Q: What does r2SCAN+rVV10 give for Sr3Ru(CN)4 (P1, triclinic)?
A: The magnetic moment is 0.00 μ_B/atom.